Calculated properties

| crystal | space group | method | computed band-gap energy [eV] |
|---|---|---|---|
| WMo3 | Fm-3m | r²SCAN | 0.0 |
| Sr4MnRuO8 | Cmmm, orthorhombic | r2SCAN+U | 0.3 |